Computed values

CuZnAs (#186) by r2SCAN → density of electronic states g(E) within roughly 0.2 eV on either side of the Fermi level 0.050 states/eV per atom, Hill shear modulus 30.00 GPa, polycrystalline Young's modulus (Hill) 80.07 GPa, second-order elastic constant C11 158.4 GPa, second-order elastic constant C12 88.82 GPa, second-order elastic constant C13 40.28 GPa
InAl5As4Sb2 (#156) by PBEsol (remark: without LO-TO splitting) → highest phonon wavenumber at q = 0 (without LO–TO splitting) 351 cm⁻¹
C10H8Br2F2N2Pd (#2) by rVV10 (remark: doubtful) → hole eff. mass (directional harmonic avg.) 3.295 m₀
V2WMo2 (#166) by PBEsol → formation energy -0.12 eV per atom
Ti3NbAl2 (#123) by HSE06 (remark: doubtful: it includes the strain energy of another functional's geometry) → formation energy -0.29 eV per atom
CdBiAsO5 (#2), -3% (001) biaxial strain by r2SCAN → electron band mass 0.86 m₀
Cs2SiH6 (Fm-3m) by DD-r2SCANH → calculated Eg 4.70 eV
W7O6F30 (#148) by DD-r2SCANH → calculated Eg 6.40 eV
Fe5Si2Ge (#139) by r2SCAN → magnetic moment per atom 0.50 μB per atom
Nb2Ti3Mo4 (P-3m1) by PBEsol → cell volume per atom 15.9 Å^3/atom
Ga4TaNb3O16 (#5) by GW (G₀W₀@r2SCAN) → calculated Eg 4.94 eV
CsNa2NbSe4 (#121) by AK13 → calculated minimum direct band gap 2.416 eV
Ni5InCu4Bi2 (#8) by PBEsol → volumetric mass density 10.92 g/cm^3, average nearest-neighbor distance ⟨dNN⟩ 2.589 angstrom, a-axis lattice constant 13.71 angstrom, b lattice parameter 3.940 angstrom, c-axis length 7.085 angstrom, conventional unit cell angle β 120.8 °
C10H6O6 (#15), at a pressure of 3 GPa by rVV10 → lowest zone-center optical phonon frequency (negative if imaginary) 75.12 cm⁻¹
Au9CuNi2 (Cmmm) by r2SCAN → volumetric mass density 17.07 g/cm^3, average nearest-neighbor distance ⟨dNN⟩ 2.694 angstrom, a-axis lattice constant 4.101 angstrom, b lattice parameter 12.23 angstrom, c-axis length 7.577 angstrom, avg. NN distance at the Ni site (12 neighbors) 2.726 angstrom
CdBr2, two-dimensional crystal by HSE06 → E_vac − E_CBM 3.71 eV